At the SevenNet-0 (machine-learned potential) level, Cu2AsBr (P3m1) (+3% uniaxial strain along [11-20]) shows an energy relative to the unstrained cell of 0.552 meV/atom and a uniaxial stress, positive in tension of 0.303 GPa.

At the PBE level, rhombohedral lanthanum gallate (+2.4% biaxial (0001) strain at constant perpendicular cell length) shows an energy relative to the unstrained cell of 16.00 meV/atom and a mean in-plane stress, positive in tension of 8.659 GPa.

According to PET-MAD-S 1.6+D3(BJ) (machine-learned potential), Cs4I12SnZr (R-3m) (+2.25% (11-20) biaxial strain) has an energy relative to the unstrained cell of 3.053 meV/atom and a mean in-plane stress, positive in tension of 0.532 GPa.

At the PET-OMat-S (machine-learned potential) level, awaruite (FeNi3) (-1.5% (001) biaxial strain) shows an energy relative to the unstrained cell of 3.887 meV/atom and a mean in-plane stress, positive in tension of -3.868 GPa.

According to MACE-MPA-0 (machine-learned potential), Ga3NAs2 (P3m1) (+1% uniaxial strain along [0001], other dimensions held) has an energy relative to the unstrained cell of 0.882 meV/atom and a uniaxial stress, positive in tension of 1.432 GPa.

At the MACE-MPA-0 (machine-learned potential) level, AsInPd5 (P4/mmm) (+1% (001) biaxial strain) shows an energy relative to the unstrained cell of 1.682 meV/atom and a mean in-plane stress, positive in tension of 1.589 GPa.

At the PET-OMAD-S (machine-learned potential) level, C2GaV (Cm) (+4.5% (001) biaxial strain) shows an energy relative to the unstrained cell of 35.80 meV/atom and a mean in-plane stress, positive in tension of 10.45 GPa.

According to PBEsol, orthorhombic tridymite (silica) (C2221) (+1% (001) biaxial strain) has an energy relative to the unstrained cell of 0.293 meV/atom and a mean in-plane stress, positive in tension of 0.594 GPa.

According to PET-MAD-S 1.6+D3(BJ) (machine-learned potential), F12Li2TiW (R-3m) (-3% (0001) biaxial strain) has an energy relative to the unstrained cell of 4.758 meV/atom and a mean in-plane stress, positive in tension of -1.700 GPa.

At the PBEsol level, zinc-blende ZnS (F-43m) (-1.5% biaxial strain in the (001) plane) shows an energy relative to the unstrained cell of 2.559 meV/atom and a mean in-plane stress, positive in tension of -1.441 GPa.

According to r2SCAN, ScAlN2 (P3m1) (+1.5% uniaxial strain along [0001]) has an energy relative to the unstrained cell of 1.130 meV/atom and a uniaxial stress, positive in tension of 2.038 GPa.

At the PBE level, tetragonal scheelite INaO4 (-1.5% (001) biaxial strain) shows an energy relative to the unstrained cell of 1.345 meV/atom and a mean in-plane stress, positive in tension of -0.800 GPa.

According to LDA, ordered Hg0.5Mg0.5Se0.5Te0.5 (R3m) (under +4.5% shear between [11-20] and [0001]) has an energy relative to the unstrained cell of 1.835 meV/atom and a shear stress of 0.443 GPa.

According to PBEsol, a freestanding sheet of SSeTi (uniaxial strain ε_yy = +2.4%, y in-plane and ⊥ shortest lattice vector) has an energy relative to the unstrained cell of 3.994 meV/atom and a uniaxial stress, positive in tension of 1.624 N/m.

According to PET-MAD-S 1.6 (machine-learned potential), ordered Si0.5Ge0.5 (P3m1) (+2% biaxial (10-10) strain at constant perpendicular cell length) has an energy relative to the unstrained cell of 9.940 meV/atom and a mean in-plane stress, positive in tension of 3.482 GPa.

At the PET-OMat-S (machine-learned potential) level, delta-Al3Pd2 (-1.5% (11-20) biaxial strain) shows an energy relative to the unstrained cell of 5.663 meV/atom and a mean in-plane stress, positive in tension of -3.803 GPa.

According to SevenNet-l3i5+D3(BJ) (machine-learned potential), cubic perovskite potassium magnesium fluoride (+1% biaxial (110) strain at constant perpendicular cell length) has an energy relative to the unstrained cell of 1.354 meV/atom and a mean in-plane stress, positive in tension of 1.632 GPa.

According to rigid-ion Morse (force field), MgZn3O4 (R3m) (-1% biaxial strain in the (10-10) plane) has an energy relative to the unstrained cell of 1.272 meV/atom and a mean in-plane stress, positive in tension of -1.715 GPa.

At the vdW-DF-C09 level, SnMgO2 (Imma) (+3% biaxial strain in the (001) plane, other dimensions held) shows an energy relative to the unstrained cell of 19.04 meV/atom and a mean in-plane stress, positive in tension of 5.940 GPa.

According to MS2, CoCu3Ni2P3 (Amm2) (-1.5% biaxial (010) strain at constant perpendicular cell length) (remark: doubtful: it includes the strain energy of another functional's geometry) has an energy relative to the unstrained cell of -9.202 meV/atom.

At the MACE-MPA-0+D3(BJ) (machine-learned potential) level, CdO6Sn5 (Cm) (+1.5% uniaxial strain parallel to [100]) shows an energy relative to the unstrained cell of 0.868 meV/atom and a uniaxial stress, positive in tension of 0.989 GPa.

According to PET-OMat-S (machine-learned potential), MoO8Ta2V (Cm) (-0.5% (001) biaxial strain) has an energy relative to the unstrained cell of 0.667 meV/atom and a mean in-plane stress, positive in tension of -1.563 GPa.

According to LDA, AlAs2In2Sb (Imm2) (+2% uniaxial strain parallel to [001]) has an energy relative to the unstrained cell of 1.700 meV/atom and a uniaxial stress, positive in tension of 1.027 GPa.

According to PET-OMat-S (machine-learned potential), CNNbV (P3m1) (-3% (0001) biaxial strain) has an energy relative to the unstrained cell of 33.83 meV/atom and a mean in-plane stress, positive in tension of -19.35 GPa.